First-principles data

Calculations on an In atom (neighbours O at 2.01, 2.05, 2.09 and 2.10 Å; nearest metal In at 3.22 Å; 2.15 Å from the defect) at an O vacancy (charge +2; the missing O was bonded to 2 In and 1 Ga; nearest metals In at 2.1 Å, In at 2.3 Å, Ga at 2.7 Å, Ga at 3.3 Å and Ga at 3.9 Å) in InGaZnO<sub>4</sub> (amorphous, low density, 4.75 g/cm³) with HSE06 ΔSCF on r2SCAN geometries (remark: not checked against measurements; a learned potential made the glass; without the cell's charged background, about 0.2 eV higher per unit of positive charge) yield an In 3d binding energy relative to the average for indium in the defect-free film of 0.35 eV.
Calculations on the reactant complex (RC) for CH<sub>3</sub>CH<sub>2</sub>OH + Si(OCH<sub>3</sub>)(OSiH<sub>3</sub>)<sub>3</sub> → CH<sub>3</sub>OH + Si(OSiH<sub>3</sub>)<sub>3</sub>(OCH<sub>2</sub>CH<sub>3</sub>) in the gas phase (singlet; second reactant: a molecular model of a methoxy group; surface modeled: silica) with ωB97X-D3(BJ) yield a Si-O internuclear distance for the bond formed in going from reactants to products of 3.07 Å and a Si–O Mayer BO (bond made in the reaction) of 0.04.
Calculations on the gas-phase ion-pair formation e⁻ + Ge2 → Ge⁺ + Ge⁻ + e⁻ (parent molecule: digermanium) with B2GP-PLYP-D3(BJ)//ωB97X-D3(BJ) (remark: not checked against measurements) yield a thermochemical threshold at 0 K of 9.37 eV.
Calculations on Mo(NH)Cl* → MoNCl* + H* on the Mo/N-terminated β-Mo<sub>2</sub>N(001) surface with harmonic transition-state theory on rev-vdW-DF2 (remark: this method missed its lab check on barriers) yield a log10 of the forward rate constant in s⁻¹ at 200 °C of 2.9, a log10 of the forward rate constant in s⁻¹ at 300 °C of 4.7, a log10 of the forward rate constant in s⁻¹ at 400 °C of 5.9 and a 300 °C reverse rate constant per site at unit coverages, log10(k/s⁻¹) of 3.8.